Compound	Symmetry	Case	Functional	Remark	Result
gamma-TiAl	-	ε_biax = -1.5% in the (001) plane	r2SCAN	doubtful	E(ε) − E(0) 4.490 meV/atom
GaAl2P2As	Cm	-	PET-OMat-S (machine-learned potential)	-	frequency of the lowest Γ-point optical mode (negative values denote imaginary frequencies) 96.58 1/cm; Tr(κ_L)/3 at 300 K 31.16 W/mK; Tr(κ_L)/3 at 300 K with zero isotopic mass variance 31.65 W/mK
ordered Ti0.5Zr0.5N	P-6m2	-	PBEsol	-	phonon-limited in-plane resistivity ρ_ab at 300 K 23.73 μΩ·cm; 300 K lattice-scattering resistivity along c 9.406 μΩ·cm; electron-phonon coupling parameter 0.312; electronic mean free path ℓ at 300 K 9.979 nm
NaNCO	R3m	+1.5% biaxial strain in the (0001) plane	mBJ	-	direction-averaged hole mass m_h (harmonic mean) 3.402 m0